Simulation summary

DFT (r2SCAN) predicts that an O vacancy defect neighboring an O vacancy defect (Vac(O)–Vac(O)) in α-quartz silicon(IV) oxide (No. 154) (charge state 0) (remark: such values missed their lab check) has an initial-state O 1s core-level binding energy shift relative to the pristine crystal for an atom 1.4 Å from the defect center of 0.00 eV, an initial-state O 1s core-level binding energy shift relative to the pristine crystal for an atom 2.3 Å from the defect center of 0.06 eV, an initial-state O 1s core-level binding energy shift relative to the pristine crystal for an atom 2.4 Å from the defect center of -0.05 eV, an initial-state O 1s core-level binding energy shift relative to the pristine crystal for an atom 2.8 Å from the defect center of 0.05 eV, an initial-state O 1s core-level binding energy shift relative to the pristine crystal for an atom 3.1 Å from the defect center of -0.05 eV and an initial-state O 1s core-level binding energy shift relative to the pristine crystal for an atom 3.2 Å from the defect center of 0.07 eV.

DFT (r2SCAN) predicts that a Zr vacancy defect (Vac(Zr)) in ordered Hf0.5Zr0.5O2 (No. 7) (defect with net charge -4 in the polar orthorhombic polymorph, (001) planes occupied alternately by hafnium and zirconium) (remark: such values missed their lab check) has an initial-state O 1s core-level binding energy shift relative to the pristine crystal for an atom 2.2 Å from the defect center of -1.33 eV, an O 1s binding energy shift from the defect-free crystal in the initial-state approximation, for one atom 2.3 Å from the defect centre (lower value of 2 site types at this distance) of -1.32 eV, an initial-state O 1s core-level binding energy shift relative to the pristine crystal for an atom 2.3 Å from the defect center (higher value of 2 inequivalent site types at that distance) of -1.14 eV, an O 1s binding energy shift from the defect-free crystal in the initial-state approximation, for one atom 2.4 Å from the defect centre (lower value of 2 site types at this distance) of -1.26 eV, an initial-state O 1s core-level binding energy shift relative to the pristine crystal for an atom 2.4 Å from the defect center (higher value of 2 inequivalent site types at that distance) of -1.16 eV and an O 1s binding energy shift from the defect-free crystal in the initial-state approximation, for one atom 2.5 Å from the defect centre (lower value of 2 site types at this distance) of -1.22 eV.

DFT (r2SCAN) gives Si on Hf's site next to interstitial N in monoclinic HfO2 (P21/c) (charge +1) (remark: such values missed their lab check) an initial-state O 1s core-level binding energy shift relative to the pristine crystal for an atom 1.8 Å from the defect center of 2.15 eV, an initial-state O 1s core-level binding energy shift relative to the pristine crystal for an atom 1.9 Å from the defect center of 1.92 eV, an initial-state O 1s core-level binding energy shift relative to the pristine crystal for an atom 2.0 Å from the defect center of 1.15 eV, an initial-state O 1s core-level binding-energy shift relative to the perfect crystal, averaged over 2 atoms 2.2 Å from the defect center of 1.13 eV, an initial-state O 1s core-level binding energy shift relative to the pristine crystal for an atom 2.6 Å from the defect center of -0.35 eV and an initial-state O 1s core-level binding energy shift relative to the pristine crystal for an atom 2.7 Å from the defect center of -0.65 eV.

DFT (r2SCAN) gives a N substitutional on O neighboring a F substitutional on O (N(O)–F(O)) in anatase titanium(IV) oxide (No. 141) (charge state 0) (remark: such values missed their lab check) an initial-state O 1s core-level binding-energy shift relative to the perfect crystal, averaged over 2 atoms 2.6 Å from the defect center of -0.04 eV, an initial-state O 1s core-level binding-energy shift relative to the perfect crystal, averaged over 2 atoms 2.7 Å from the defect center of 0.01 eV, an initial-state O 1s core-level binding energy shift relative to the pristine crystal for an atom 2.9 Å from the defect center of 0.01 eV, an initial-state O 1s core-level binding energy shift relative to the pristine crystal for an atom 3.0 Å from the defect center of 0.17 eV, an initial-state O 1s core-level binding energy shift relative to the pristine crystal for an atom 3.3 Å from the defect center of -0.14 eV and an initial-state O 1s core-level binding energy shift relative to the pristine crystal for an atom 3.4 Å from the defect center of 0.16 eV.

DFT (r2SCAN) predicts that an O vacancy defect neighboring a Ga substitutional on Al (Vac(O)–Ga(Al)) in α-aluminum(III) oxide (No. 167) (charge state +2) (remark: such values missed their lab check) has an initial-state O 1s core-level binding energy shift relative to the pristine crystal for an atom 3.2 Å from the defect center (higher value of 2 inequivalent site types at that distance) of 1.17 eV, an initial-state O 1s core-level binding-energy shift relative to the perfect crystal, averaged over 2 atoms 3.6 Å from the defect center of 0.93 eV and an initial-state O 1s core-level binding energy shift relative to the pristine crystal for an atom 3.7 Å from the defect center of 1.05 eV.

DFT (r2SCAN) gives a H interstitial neighboring a C substitutional on O (H(i)–C(O)) in baddeleyite (zirconium(IV) oxide) (charge state +1, at the O site coordinated by 3 Zr at 2.05–2.16 Å) (remark: such values missed their lab check) an initial-state O 1s core-level binding energy shift relative to the pristine crystal for an atom 3.0 Å from the defect center of 0.19 eV, an initial-state O 1s core-level binding energy shift relative to the pristine crystal for an atom 3.1 Å from the defect center of 0.17 eV, an initial-state O 1s core-level binding energy shift relative to the pristine crystal for an atom 3.6 Å from the defect center of 0.21 eV, an initial-state O 1s core-level binding energy shift relative to the pristine crystal for an atom 4.2 Å from the defect center of 0.31 eV, an initial-state O 1s core-level binding energy shift relative to the pristine crystal for an atom 4.6 Å from the defect center of 0.35 eV and an initial-state O 1s core-level binding energy shift relative to the pristine crystal for an atom 4.8 Å from the defect center of 0.30 eV.

DFT (r2SCAN) predicts that a N substitutional on O neighboring a Ge substitutional on Ga (N(O)–Ge(Ga)) in β-gallium sesquioxide (0 charge state, on the gallium site coordinated by 4 O at 1.84 to 1.87 Å and the oxygen site coordinated by 4 Ga at 1.87 to 2.07 Å) (remark: such values missed their lab check) has an initial-state O 1s core-level binding-energy shift relative to the perfect crystal, averaged over 2 atoms 2.3 Å from the defect center of 0.59 eV, an initial-state O 1s core-level binding energy shift relative to the pristine crystal for an atom 2.4 Å from the defect center of 0.54 eV, an initial-state O 1s core-level binding-energy shift relative to the perfect crystal, averaged over 4 atoms 3.0 Å from the defect center of -0.14 eV and an initial-state O 1s core-level binding-energy shift relative to the perfect crystal, averaged over 3 atoms 3.4 Å from the defect center of -0.25 eV.

DFT (r2SCAN) predicts that interstitial In (In(i)) in InGaZnO4 (indium gallium zinc oxide) (No. 10) (Ga and Zn arranged in rows, +3 charge state, 6-fold oxygen-coordinated In site, bond lengths 2.17 to 2.23 Å) (remark: such values missed their lab check) has an initial-state O 1s core-level binding-energy shift relative to the perfect crystal, averaged over 2 atoms 2.1 Å from the defect center of 1.36 eV, an initial-state O 1s core-level binding-energy shift relative to the perfect crystal, averaged over 2 atoms 2.3 Å from the defect center of 1.01 eV, an initial-state O 1s core-level binding-energy shift relative to the perfect crystal, averaged over 2 atoms 2.4 Å from the defect center of 1.00 eV, an initial-state O 1s core-level binding-energy shift relative to the perfect crystal, averaged over 2 atoms 3.2 Å from the defect center of 1.38 eV, an initial-state O 1s core-level binding-energy shift relative to the perfect crystal, averaged over 2 atoms 4.7 Å from the defect center of 1.13 eV and an initial-state O 1s core-level binding-energy shift relative to the perfect crystal, averaged over 2 atoms 4.8 Å from the defect center of 1.08 eV.

DFT (r2SCAN) gives a N vacancy defect neighboring an Al substitutional on Si (Vac(N)–Al(Si)) in sinoite (disilicon dinitride oxide) (charge state 0) (remark: such values missed their lab check) an initial-state O 1s core-level binding energy shift relative to the pristine crystal for an atom 3.0 Å from the defect center of 0.22 eV, an initial-state N 1s core-level binding energy shift relative to the pristine crystal for an atom 3.0 Å from the defect center of 0.23 eV, an initial-state O 1s core-level binding energy shift relative to the pristine crystal for an atom 3.2 Å from the defect center of 0.33 eV, an initial-state Si 2p core-level binding energy shift relative to the pristine crystal for an atom 3.4 Å from the defect center of -0.34 eV, an initial-state Si 2p core-level binding energy shift relative to the pristine crystal for an atom 3.5 Å from the defect center of -0.18 eV and an initial-state Si 2p core-level binding energy shift relative to the pristine crystal for an atom 3.7 Å from the defect center of -0.16 eV.

DFT (r2SCAN) gives interstitial O neighboring a Zr substitutional on In (O(i)–Zr(In)) in bixbyite diindium trioxide (charge state +1, at the In site coordinated by 6 O at 2.13–2.23 Å) (remark: such values missed their lab check) an initial-state O 1s core-level binding energy shift relative to the pristine crystal for an atom 1.0 Å from the defect center of 2.18 eV, an initial-state O 1s core-level binding energy shift relative to the pristine crystal for an atom 1.5 Å from the defect center of 2.66 eV, an initial-state O 1s core-level binding energy shift relative to the pristine crystal for an atom 2.1 Å from the defect center of 0.37 eV, an initial-state O 1s core-level binding-energy shift relative to the perfect crystal, averaged over 2 atoms 2.3 Å from the defect center of 0.40 eV, an initial-state O 1s core-level binding energy shift relative to the pristine crystal for an atom 2.9 Å from the defect center of 0.43 eV and an initial-state O 1s core-level binding energy shift relative to the pristine crystal for an atom 3.1 Å from the defect center of 0.44 eV.

DFT (r2SCAN) gives a Mg substitutional on Zn neighboring a Ga substitutional on Zn (Mg(Zn)–Ga(Zn)) in wurtzite zinc monoxide (charge state +1) (remark: such values missed their lab check) an initial-state O 1s core-level binding energy shift relative to the pristine crystal for an atom 1.1 Å from the defect center of 0.82 eV, an initial-state O 1s core-level binding energy shift relative to the pristine crystal for an atom 2.1 Å from the defect center of 0.99 eV, an initial-state O 1s core-level binding-energy shift relative to the perfect crystal, averaged over 2 atoms 2.5 Å from the defect center of 0.14 eV, an initial-state O 1s core-level binding-energy shift relative to the perfect crystal, averaged over 2 atoms 3.0 Å from the defect center of 0.99 eV, an initial-state O 1s core-level binding energy shift relative to the pristine crystal for an atom 3.4 Å from the defect center of 0.11 eV and an initial-state O 1s core-level binding energy shift relative to the pristine crystal for an atom 4.6 Å from the defect center of 0.43 eV.

DFT (r2SCAN) predicts that a vacancy of Hf next to interstitial H in HfSiO4 (I41/amd) (charge -3) (remark: such values missed their lab check) has an initial-state O 1s core-level binding energy shift relative to the pristine crystal for an atom 1.5 Å from the defect center of 0.27 eV, an initial-state O 1s core-level binding energy shift relative to the pristine crystal for an atom 2.2 Å from the defect center of -2.08 eV, an initial-state O 1s core-level binding energy shift relative to the pristine crystal for an atom 2.3 Å from the defect center of -1.77 eV, an O 1s binding energy shift from the defect-free crystal in the initial-state approximation, for one atom 2.4 Å from the defect centre (lower value of 2 site types at this distance) of -2.15 eV, an initial-state O 1s core-level binding energy shift relative to the pristine crystal for an atom 2.4 Å from the defect center (higher value of 2 inequivalent site types at that distance) of -1.86 eV and an initial-state O 1s core-level binding energy shift relative to the pristine crystal for an atom 2.5 Å from the defect center of -1.76 eV.

DFT (r2SCAN) gives interstitial H in cubic Sc2O3 (Ia-3) (charge +1) (remark: such values missed their lab check) an initial-state O 1s core-level binding energy shift relative to the pristine crystal for an atom 1.0 Å from the defect center of 1.71 eV, an initial-state O 1s core-level binding energy shift relative to the pristine crystal for an atom 1.7 Å from the defect center of 0.54 eV, an initial-state O 1s core-level binding-energy shift relative to the perfect crystal, averaged over 2 atoms 2.6 Å from the defect center of 0.26 eV, an initial-state O 1s core-level binding energy shift relative to the pristine crystal for an atom 2.8 Å from the defect center of 0.22 eV, an initial-state O 1s core-level binding energy shift relative to the pristine crystal for an atom 3.2 Å from the defect center of 0.19 eV and an initial-state O 1s core-level binding energy shift relative to the pristine crystal for an atom 3.3 Å from the defect center of 0.24 eV.